{"formula": "gas-phase reaction TaBr2 → TaBr + Br", "xc": "PBE0-D3(BJ)", "remark": "a ground state's spin is unsure", "reactant Ta-Br distance to the leaving group [Å]": 2.422, "total Wiberg-Mayer bond index to the leaving ligand": 1.03, "relaxed force constant of the breaking bond [N/m]": 222, "Bader fragment charge of the leaving ligand before dissociation [e]": -0.59, "D_e to unrelaxed fragments [kJ/mol]": 496}